DFT results

With transition-state theory on r2SCAN+rVV10 (no better than guessing on published processes), we obtain for the initial uptake of bis(ethylcyclopentadienyl)ruthenium after the inhibitor hexamethyldisilazane (100 Pa; a layer with a one-molecule gap in each cell wherever it stays) on bare ruthenium(0001) versus amorphous SiO₂, OH coverage 4.1 nm⁻² (precursor pressure of 10 Pa) (remark: this method missed its lab check on sticking probabilities; first steps on ideal surfaces, not a film's selectivity; one patch of a glass that a learned potential made; the reference surface relaxed to a lower form; the slab has a lower form; this approach missed its lab check on selectivity; uptake on Ru(0001) may be too high; uptake on SiO2 may be too high) a log10 of the relative uptake rate on Ru(0001) versus SiO₂ at 150 °C of 27.0 and a log10 of the relative uptake rate on Ru(0001) versus SiO₂ at 250 °C of 23.0.